- atomic Cl adsorbed on β-Si3N4(10-10) with 4.5 NH2 and 4.5 NH per nm², coverage 0.76 per nm²: HSE06-D3//r²SCAN+rVV10 (remark: not checked against measurements) adsorption energy, negative when adsorption is favourable -1.35 eV, E_ad referenced to 0.5 Cl2 -0.04 eV
- amorphous HfSiO4, reaction Hf-O + H2O → Hf-OH + H-O of one molecule with one Hf-O bond, at one 1.98 Å bond picked as typical, with the attacked Hf bonded to 6 O, and the leaving O to 1 Si and 1 Hf at an angle of 134° to the bond: transition-state theory on r²SCAN+rVV10 (remark: not checked against measurements; a learned potential made the glass; other bonds change too; may be several orders of magnitude too high; the search is unsure in glasses with a metal; the attacked bond doesn't fully break; no tunnelling or back reaction) reaction rate per bond at 25 °C in equilibrium with a gas reservoir at 1 bar (log10 of the value in s⁻¹) -15.4
- gaseous Mo(EtCp)2H⁺, triplet, cation of: bis(ethylcyclopentadienyl)hydridomolybdenum: PBE0-D3(BJ)//ωB97X-D3(BJ) (remark: a ground state's spin is unsure) singlet–triplet splitting ΔE_ST (singlet minus triplet, no ZPE) 0.06 eV
- dissociation of an isolated B(SiH3)Cl2 molecule into B(SiH3)Cl and Cl⁻ upon capture of a free electron: r²SCAN-D4//ωB97X-D3(BJ) (remark: not checked against measurements) thermodynamic threshold energy at 0 K 1.38 eV
- a free-standing (100) film of 6 cation layers cut from non-polar orthorhombic (Pbcn) HfO2, indexed on a 4.9 × 5.7 × 5.2 Å cell, with 1 HF taken up on each face per 30 Å² cell: HSE06 on r²SCAN+rVV10 geometries (remark: not checked against measurements) surface energy per unit area (mean of both faces, relative to the crystal and free HF at 0 K) 0.60 J/m^2, energy with respect to the bulk monoclinic (P21/c) phase and isolated HF at 0 K 250.5 meV per cation, total energy of the corresponding bulk phase relative to the bulk m-phase (P21/c) 65.5 meV per cation, ΔE_ads per HF vs. the bare slab (exothermic if negative) -2.488 eV
- gas-phase dissociative electron attachment e⁻ + CoCp(OH2) → CoCp⁻ + H2O: B2GP-PLYP-D3(BJ)//ωB97X-D3(BJ) (remark: not checked against measurements; a structure keeps a stray imaginary mode) thermodynamic threshold energy at 0 K 0.08 eV
- HfO2:Si (Pca2₁, Si on 6.25% of cation sites), (111) film, +1% biaxial strain, Hf30Si2O64 SQS cell, single domain, axis 1 = long axis, axis 3 ∥ P (fluorite reference): LDA (remark: not checked against measurements) piezoelectric coefficient e33 -2.01 C/m2, piezoelectric coefficient e31 -2.40 C/m2, piezoelectric coefficient e32 -1.69 C/m2, piezoelectric coefficient e15 -0.50 C/m2, piezoelectric coefficient e24 0.84 C/m2
- Fe [Im-3m, #229], H on an interstitial site at the 1/2⟨111⟩ dislocation of screw character, 1/2⟨111⟩ dislocation, line along ⟨111⟩, one defect every 7.4 Å along the dislocation: RPBE (remark: the same calculation in r2SCAN missed its lab check; functionals differ widely in iron) E_b to the dislocation, positive if attractive 0.18 eV
- α-cristobalite SiO2(101) with 4.9 single silanols per nm², O atom (in C8H8O2Ru; bonded to C; accepting an H bond from O; one of 2 alike) of the adsorbed product of the step Ru(chd)(CO)3 → Ru(chd)(CO)2* + CO (chd = 1,3-cyclohexadiene), coverage 0.61 per nm²: PBEsol ΔSCF on r²SCAN+rVV10 geometries (remark: its lab check passed, but had no case like this; the product may have lower forms) O 1s core ionization energy (relative to the vacuum level of the surface with no adsorbate, calibrated using one experimental peak) 538.25 eV, O 1s chemical shift referenced to the substrate's own O 1s line 0.31 eV
- C2F3I(g) dissociating to CFI(g) and CF2(g), parent molecule: trifluoroiodoethylene: B2GP-PLYP-D3(BJ)//ωB97X-D3(BJ) (remark: not checked against measurements) D_0 3.84 eV
- RhAl(s) growth from the gas-phase reactants RhCl(PF3)2 + 2 Al(CH3)3 with Al(CH3)2Cl, 2 PF3 and 4 CH3 as gaseous by-products: rev-vdW-DF2 (remark: this method missed its lab check, putting depositions too far uphill) ΔE_elec of reaction 3.71 eV, Gibbs reaction energy at 200 °C, all gases at 1 bar each 0.69 eV, Gibbs reaction energy at 300 °C, all gases at 1 bar each 0.15 eV, Gibbs reaction energy at 400 °C, all gases at 1 bar each -0.37 eV
- amorphous MgSiO3, reaction Si-O + NH3 → Si-NH2 + H-O of one molecule with one Si-O bond, at one 1.56 Å bond picked for a low transition state and for a low product, with the attacked Si bonded to 4 O, and the leaving O to 1 Si and 1 Mg at an angle of 135° to the bond: r²SCAN+rVV10 (remark: barely checked against measurements; a learned potential made the glass; other bonds change too; probably about 0.2 eV too low, to judge by coupled cluster on molecules; the search is unsure in glasses with a metal; includes the molecule's move from another atom, where it may react more easily; the attacked bond doesn't fully break; a higher saddle may lie on the way) ΔE‡ relative to the molecule's lowest minimum beside the bond 1.49 eV
- the reaction NiCl* + H* → Ni* + HCl* on Ni-terminated δ-Ni2Si(100) (axes b < a < c): RPBE//rev-vdW-DF2 (remark: the saddle is mainly another motion than the bond's breaking) reaction barrier referenced to the separately adsorbed reactants 1.10 eV
- clean Ir(111) surface, surface Ir atom (bonded to H and 9 Ir, and to Si of the adsorbate; 0.2 Å above the adsorbate-free surface's top heavy atom) beside the adsorbed product of the step SiH2Cl* → SiH2* + Cl* (earlier: SiH2Cl2 dissociates at its bond to Cl), coverage 0.98 × 10¹⁴ cm⁻²: RPBE ΔSCF on r²SCAN+rVV10 geometries (remark: its lab check passed, but had no case like this; one H had left the Si atom beforehand, which the equation doesn't show; the product may have lower forms) Ir 4f7/2 core-level binding energy (CLBE, Fermi-level reference, aligned to one measured peak) 60.74 eV, Ir 4f7/2 chemical shift referenced to the substrate's own Ir 4f7/2 line -0.07 eV
- 4H-SiC [P6_3mc, #186], defect pair of a carbon self-interstitial and a carbon self-interstitial, 4H polytype, charge 0, Cs symmetry, local vibrational mode: the highest of 7, shared by the defect's C and C: r²SCAN ¹²C→¹³C isotope shift of the harmonic frequency with both defect C atoms substituted -55.4 1/cm, harmonic isotope shift ν(¹³C) − ν(¹²C) for one C neighbor 1.42 Å from the defect's C -6.0 1/cm
- the reaction Ru(CH3C(CH2)CH3)F4* → RuF4* + CH3C(CH2)CH3* on Al-terminated RuAl(100): RPBE//rev-vdW-DF2 (remark: this method puts whole depositions too far uphill) energy of reaction with all species adsorbed separately 0.46 eV
- bare (110) face of NiAl, Si atom (in Br3Si; bonded to 3 Br, and to Ni of the surface) of reacted SiBr4 (split into Br3Si (on Al and Ni) and Br (on Al and Ni)), coverage 1.08 × 10¹⁴ cm⁻²: r²SCAN ΔSCF on r²SCAN+rVV10 geometries (remark: its lab check passed, but had no case like this; other products may be lower) Si 2p3/2 core-level binding energy (CLBE, Fermi-level reference, aligned to one measured peak) 101.36 eV
- gaseous Ga(NH2)3: PBE0-D3(BJ) dipole moment of the molecule, μ 0.63 D, energy of the highest occupied molecular orbital -6.88 eV, calculated ε_LUMO − ε_HOMO 6.26 eV, zero-point vibrational energy (ZPVE) 199.6 kJ mol⁻¹, standard-state entropy at 298 K 335 J/(mol K), calculated harmonic wavenumber of the strongest IR absorption band 316 1/cm
- t-phase ZrO2 (space group P42/nmc) with 6.25 cation% Si, lattice-matched to the polar phase's (001) plane under +2% biaxial strain, own minimum-energy orientation, cation disorder from a single Zr30Si2O64 SQS: r²SCAN+rVV10 (remark: the tetragonal cell is distorted, and is tetragonal only on average) cell volume per cation 34.79 Å3, σ_∥ (mean in-plane stress, tensile positive) 6.1 GPa
- Zn(OH)(H2O)2-OIn(OH)2(H2O) + HF2⁻ reaction in water (Zn-O cleavage, cluster model of In, Ga, Zn or Sn oxide, e.g. IGZO, ITO), explicit solvation by 3 further H2O, 1 mol dm⁻³ etchant, mechanism in which the metal first coordinates the new ligand: ωB97M-V/C-PCM//B3LYP-D4 (remark: this method missed its lab check; includes the metal's uptake of water; the metal may hold too few waters; forms with a further bridge, which can be much lower, were left out) relative Gibbs energy of the post-reaction complex (25 °C, separated reactants as zero) -17.7 kJ mol⁻¹
- the gas-phase reaction Cu(OMe) → CuH + HCHO: r²SCAN-D4//PBE0-D3(BJ) (remark: not checked against measurements) reaction enthalpy ΔH_r at T = 298 K 80.8 kJ mol⁻¹
- anatase-phase TiO2 in which 1 Sc and 1 P replace Ti atoms in a cell of 8 formula units, Cm symmetry, lowest in energy of the configurations tested, zero-stress cell, axes as in ideal anatase (a ≤ b), single domain at constant strain and 0 K: r²SCAN+rVV10 with PBEsol's Born charges and ε∞ (remark: this method missed its lab check) large-signal ε_r (E ∥ a, ±1 MV/cm) 36.8, polarization change ΔP along a under an applied field of 1 MV/cm 3.17 μC/cm², stored energy density ∫E dP from 0 to 1 MV/cm along a 1.58 J/cm³
- periodic (100) heterostructure of rutile-structured TiO2 and SiO2, 3/1 cation-layer period, stress-free, P2/m symmetry, axes of the parent rutile cell: LDA (remark: not checked against measurements) lattice parameter a 4.487 Å, unit-cell dimension b 4.452 Å, c lattice parameter 2.851 Å, V_f.u. 28.48 Å3, maximum lattice angle deviation from 90° 0.5 deg
- elementary step cyclo[C(CH)CHCHCHCHCH]* → cyclo[C(C)CHCHCHCHCH]* + H* on the Mo(110) surface: rev-vdW-DF2 (remark: this method missed its lab check) activation energy from the adsorbed reactant 0.58 eV